First-principles data

amorphous InGaZnO4 quenched at 3 K/ps, In atom (neighbours O at 2.13, 2.16, 2.18, 2.18 and 2.22 Å; nearest metal Ga at 3.10 Å; 2.36 Å from the defect) at an O vacancy (charge +1; the missing O was bonded to 3 In; nearest metals In at 1.8 Å, In at 2.3 Å, In at 2.4 Å, Ga at 2.9 Å and Ga at 3.5 Å) by HSE06 on r2SCAN geometries (remark: a learned potential made the glass; it may ionize in a larger cell; this form is never the stable one in HSE06) -> s contribution to the local spin moment in the PAW sphere 0.008 electrons, p-electron spin moment of the atom within its PAW sphere 0.004 electrons, local d spin magnetization in the PAW sphere 0.002 electrons